DFT results

DFT-r2SCAN gives La6Mg23Se (space group Fm-3m) an energy of formation of -0.28 eV per atom.

DFT-r2SCAN predicts that Na3EuTi2Nb2O12 (space group P1) has a hole mass (at 3° from [1−10]) of 7.0 m_e, a hole mass (at 14° from [110]) of 11 m_e and a hole mass (at 14° from c) of 15 m_e.

DFT-r2SCAN predicts that Sr2FeGa3 (space group P63/mmc, No. 194) has an interband ε2 (3 eV) of 11 and an interband ε2 (5 eV) of 6.6.

r2SCAN+U+rVV10 gives Pb2CuO2Cl2 (space group I4/mmm, No. 139) a mean Bader charge (Pb) of 1.36 e, a mean Bader charge (Cu) of 1.13 e, a mean Bader charge (O) of -1.22 e and a mean Bader charge (Cl) of -0.70 e.

DFT-r2SCAN predicts that Y3Ir2 (space group R-3c) has an interband ε2 (0.5 eV) of 62, an interband ε2 (0.75 eV) of 29, an interband ε2 (1 eV) of 21, an interband ε2 (1.25 eV) of 19, an interband ε2 (1.5 eV) of 19 and an interband ε2 (2 eV) of 17.

DFT-r2SCAN gives Hf2Ti3Fe2 (space group C2/m) an energy of formation of -0.04 eV per atom.

DFT-r2SCAN gives SrMg6Ag4 (space group P-6m2, No. 187) a width of hyperbolic range of 0.00 eV and a mean interband ε2 from 800 to 2500 nm of 44.

DFT-r2SCAN gives Mg4Ni5Sn6 (space group R3m, No. 160) an elastic constant (C11) of 145 GPa, an elastic constant (C12) of 59.4 GPa, an elastic constant (C13) of 62.2 GPa, an elastic constant (C33) of 141 GPa, an elastic constant (C44) of 46.0 GPa and an elastic constant (C14) of 3.7 GPa.